DFT results

We ran r²SCAN molecular dynamics on one impact of a neutral 75 eV Ar atom on clean (110) surface of tungsten (incident perpendicular to a 0 K slab, targeted 0.1 Å from the uppermost W atom, undeflected path passing 0.10 Å from a top W atom and 1.48 Å from one 2.1 Å below the top, depths positive below and negative above the uppermost host atom) (remark: one trajectory, not a mean) and found that its gain in potential energy (at 21.7 fs) is 21.80 eV, its gain in potential energy (at 27.2 fs) is 3.93 eV, its gain in potential energy (at 32.3 fs) is 7.82 eV, its gain in potential energy (at 37.3 fs) is 13.70 eV, its gain in potential energy (at 42.3 fs) is 17.53 eV and its gain in potential energy (at 86.8 fs) is 23.68 eV.
When the recoil ejection of HfF from the surface of rearranged form of amorphous HfO2 with F, then modified (O replaced by 2 F: 0.8 per nm²) (outward normal recoil of the entire HfF group, E = 16.41 eV (2 Hf-O + 5 Hf-F bonds to the substrate, Hf depth 1.77 Å from the topmost atom), 1.19 nm² lateral cell, 0 K, 1 trajectory) is calculated with r²SCAN molecular dynamics (remark: may be off, as the trajectory didn't conserve energy well; a learned potential made the glass), the gain in potential energy (at 136.73 fs) is 9.05 eV, the gain in potential energy (at 163.44 fs) is 8.61 eV, the gain in potential energy (at 189.04 fs) is 8.70 eV and the gain in potential energy (at 213.04 fs) is 9.09 eV.
When the recoil ejection of SiI from the surface of (2×1)-reconstructed Si(100) surface with one H per dimer atom, of which 0.8 per nm² are then replaced with I (T = 0 K, supercell area 1.18 nm², one trajectory following a 33.0 eV outward normal recoil of the whole SiI species, with its Si atom 2.29 Å deeper than the topmost atom and 3 Si–Si bonds to the surface) is calculated with r²SCAN molecular dynamics, the gain in potential energy (at 60.8 fs) is 7.84 eV, the gain in potential energy (at 70.02 fs) is 8.66 eV and the gain in potential energy (at 79.38 fs) is 9.24 eV.
We ran r²SCAN molecular dynamics on the recoil ejection of H from the surface of hydroxylated (0001) surface of α-Al2O3, with 15.3 nm⁻² bridging OH (T = 0 K, cell area A = 1.37 nm², E_recoil = 5.321 eV, outward and ⊥ surface, outermost H bound to 1 surface O, single trajectory) and found that its gain in potential energy (at 1.87 fs) is 2.55 eV, its gain in potential energy (at 4.96 fs) is 4.48 eV, its gain in potential energy (at 10.49 fs) is 4.91 eV, its gain in potential energy (at 17.9 fs) is 5.02 eV and its gain in potential energy (at 26.05 fs) is 5.06 eV.